Computed values

Task: estimate the r2SCAN+rVV10 result for the reaction P=O + NH3 → P(NH2)-OH of one molecule with one P=O bond in Si28B6P4O75 glass (a borophosphosilicate with Si, B and P in the atomic proportions 14:3:2) (at one 1.46 Å bond picked for a low product, with the attacked P bonded to 4 O, and the double bond's O to 1 P) (remark: barely checked against measurements; the glass is a bond-switching model; other bonds change too; probably about 0.2 eV too low, to judge by coupled cluster on molecules; includes the molecule's move from another atom, where it may react more easily).
Answer: energy barrier relative to the most stable pre-reaction complex at the bond 3.43 eV

Task: estimate the r2SCAN+rVV10 result for Ca-doped tetragonal (P42/nmc) HfO2 with Ca on 6.25% of cation sites and compensating vacancies on 3.12% of O sites (cell and ions relaxed to zero stress, single Hf30Ca2O62 SQS cell) (remark: the tetragonal cell is distorted, and is tetragonal only on average).
Answer: effective coordination number around Ca 6.6, mean bond length of calcium atoms 2.361 Å, effective coordination number around Hf 6.7, mean bond length of hafnium atoms 2.132 Å, effective coordination number around O 3.4 and mean bond length of oxygen atoms 2.140 Å